Simulation summary

r2SCAN predicts that Co6InN3 [Pmm2] has an energy of formation of 0.10 eV/atom.
r2SCAN predicts that BaFeTe3 [C2] has an energy of formation of -0.84 eV/atom.
r2SCAN predicts that Ca2CoCuN2 [Pmmm] has an energy of formation of -0.68 eV/atom.
r²SCAN+rVV10 gives La2ZnO4 [P212121] (no spin) an energy of formation of -3.08 eV/atom.
r²SCAN+rVV10 gives CNbO4 [Cmm2] an energy of formation of -2.07 eV/atom.
r2SCAN predicts that Ca2NiMoO6 [P21/c] has an energy of formation of -2.52 eV/atom.
r2SCAN gives Sc3CoC4 [Immm] an energy of formation of -0.53 eV/atom.
r²SCAN+rVV10 predicts that Cu2F2O [Fddd] has an energy of formation of -1.34 eV/atom.
r²SCAN+rVV10 gives BiNa [P4/mmm] an energy of formation of -0.39 eV/atom. As measured, it has a formation enthalpy of -15.6 kcal/mol (298 K).
r2SCAN gives B2Co5Ga [Immm] an energy of formation of -0.11 eV/atom.
HSE06 predicts that LaO3Sb [Pnma] has an energy of formation of -2.15 eV/atom.
r2SCAN gives In2O6RuSr [P6_3] an energy of formation of -1.87 eV/atom.